Calculated properties

When Ba3GeI2 (Fddd) is calculated with r2SCAN+rVV10, the occupation n_5p per I atom is 5.7 and the band center ε_5p − E$_{VBM}$ of occupied I states is -4.66 eV.
When La$_{3}$NiSn$_{3}$Ge$_{2}$ (#189) is calculated with r2SCAN meta-GGA, the occupation n_5s per Sn atom is 1.4, the occupied Sn 5s band centre relative to E$_{F}$ is -7.45 eV, the occupation n_5p per Sn atom is 2.6, the occupied Sn 5p band centre relative to E$_{F}$ is -3.04 eV, the occupation n_4s per Ge atom is 1.4 and the occupied Ge 4s band centre relative to E$_{F}$ is -8.30 eV.
We ran r2SCAN meta-GGA on Hf3ZrCN3 (Pm-3m) and found that its occupation n_5d per Hf atom is 2.4, its occupied Hf 5d band centre relative to E$_{F}$ is -4.54 eV, its occupation n_4d per Zr atom is 2.4, its occupied Zr 4d band centre relative to E$_{F}$ is -4.45 eV, its occupation n_2p per C atom is 3.4 and its occupied C 2p band centre relative to E$_{F}$ is -4.12 eV.
We ran r2SCAN+U on CaMn$_{2}$ZrO$_{6}$ (#146) and found that its occupation n_3d per Mn atom is 5.0, its band center ε_3d − E$_{VBM}$ of occupied Mn states is -4.00 eV, its occupation n_4d per Zr atom is 1.8, its band center ε_4d − E$_{VBM}$ of occupied Zr states is -4.67 eV, its occupation n_2p per O atom is 5.1 and its band center ε_2p − E$_{VBM}$ of occupied O states is -3.81 eV.
We ran r2SCAN+rVV10 on PbGa$_{2}$NpCl$_{8}$ (#10) and found that its occupation n_6d per Np atom is 2.1, its occupation n_5f per Np atom is 3.9, its band center ε_5f − E$_{VBM}$ of occupied Np states is -1.25 eV, its occupation n_3p per Cl atom is 5.3 and its band center ε_3p − E$_{VBM}$ of occupied Cl states is -2.84 eV.
We ran r2SCAN+rVV10 on C$_{14}$H$_{14}$ClN$_{3}$O$_{2}$ (#4) and found that its occupation n_2p per C atom is 2.8, its band center ε_2p − E$_{VBM}$ of occupied C states is -4.85 eV, its occupation n_1s per H atom is 0.7, its band center ε_1s − E$_{VBM}$ of occupied H states is -5.24 eV, its occupation n_2p per O atom is 4.5 and its band center ε_2p − E$_{VBM}$ of occupied O states is -3.45 eV.
When C$_{8}$H$_{3}$Br$_{2}$NO$_{2}$ (#2) is calculated with r2SCAN+rVV10, the occupation n_2p per C atom is 2.5, the band center ε_2p − E$_{VBM}$ of occupied C states is -5.16 eV, the occupation n_1s per H atom is 0.6, the band center ε_1s − E$_{VBM}$ of occupied H states is -6.46 eV, the occupation n_2p per O atom is 4.6 and the band center ε_2p − E$_{VBM}$ of occupied O states is -3.41 eV.
When BaVF4 (Cmcm) is calculated with r2SCAN+U, the occupation n_5p per Ba atom is 5.9, the band center ε_5p − E$_{VBM}$ of occupied Ba states is -13.54 eV, the occupation n_3d per V atom is 3.4, the band center ε_3d − E$_{VBM}$ of occupied V states is -0.89 eV, the occupation n_2p per F atom is 5.7 and the band center ε_2p − E$_{VBM}$ of occupied F states is -6.20 eV.
We ran r2SCAN meta-GGA on K$_{2}$BiF$_{8}$ (#12) and found that its occupation n_3p per K atom is 6.0, its band center ε_3p − E$_{VBM}$ of occupied K states is -9.71 eV, its occupation n_6s per Bi atom is 0.9, its band center ε_6s − E$_{VBM}$ of occupied Bi states is -8.88 eV, its occupation n_6p per Bi atom is 0.8 and its band center ε_6p − E$_{VBM}$ of occupied Bi states is -4.53 eV.
When Ba6PtAg2 (P21/c) is calculated with r2SCAN meta-GGA, the occupation n_5p per Ba atom is 6.0, the occupied Ba 5p band centre relative to E$_{F}$ is -14.53 eV, the occupation n_5d per Pt atom is 9.5, the occupied Pt 5d band centre relative to E$_{F}$ is -3.27 eV, the occupation n_4d per Ag atom is 9.9 and the occupied Ag 4d band centre relative to E$_{F}$ is -4.88 eV.
When La$_{5}$Pb$_{3}$As (#193) is calculated with r2SCAN meta-GGA, the occupation n_5d per La atom is 1.9, the occupation n_4f per La atom is 0.1, the occupied La 4f band centre relative to E$_{F}$ is -1.16 eV, the occupation n_6s per Pb atom is 1.5, the occupied Pb 6s band centre relative to E$_{F}$ is -8.16 eV and the occupation n_6p per Pb atom is 3.0.
When Sr3CoTaO7 (Fmm2, No. 42) is calculated with r2SCAN+U, the occupation n_3d per Co atom is 6.8, the band center ε_3d − E$_{VBM}$ of occupied Co states is -4.89 eV, the occupation n_5d per Ta atom is 2.4, the band center ε_5d − E$_{VBM}$ of occupied Ta states is -5.41 eV, the occupation n_2p per O atom is 5.1 and the band center ε_2p − E$_{VBM}$ of occupied O states is -3.11 eV.
We ran r2SCAN+rVV10 on RbRe$_{2}$O$_{2}$F$_{9}$ (#13) and found that its occupation n_4p per Rb atom is 6.0, its band center ε_4p − E$_{VBM}$ of occupied Rb states is -9.09 eV, its occupation n_5d per Re atom is 3.8, its band center ε_5d − E$_{VBM}$ of occupied Re states is -6.28 eV, its occupation n_2p per O atom is 4.4 and its band center ε_2p − E$_{VBM}$ of occupied O states is -5.01 eV.
When SrCaGa2Si2 (P63/mmc) is calculated with r2SCAN meta-GGA, the occupation n_4s per Ga atom is 1.1, the occupied Ga 4s band centre relative to E$_{F}$ is -7.75 eV, the occupation n_4p per Ga atom is 2.7, the occupied Ga 4p band centre relative to E$_{F}$ is -3.44 eV, the occupation n_3p per Si atom is 3.3 and the occupied Si 3p band centre relative to E$_{F}$ is -3.29 eV.
When BaFeRuP2 (I-4m2) is calculated with r2SCAN meta-GGA, the occupation n_5p per Ba atom is 6.0, the occupied Ba 5p band centre relative to E$_{F}$ is -14.05 eV, the occupation n_3d per Fe atom is 6.9, the occupied Fe 3d band centre relative to E$_{F}$ is -2.55 eV, the occupation n_4d per Ru atom is 7.5 and the occupied Ru 4d band centre relative to E$_{F}$ is -3.15 eV.
When Au4In2Ga (Cmcm) is calculated with r2SCAN meta-GGA, the occupation n_4s per Ga atom is 1.6, the occupied Ga 4s band centre relative to E$_{F}$ is -5.84 eV, the occupation n_4p per Ga atom is 2.0 and the occupied Ga 4p band centre relative to E$_{F}$ is -3.41 eV.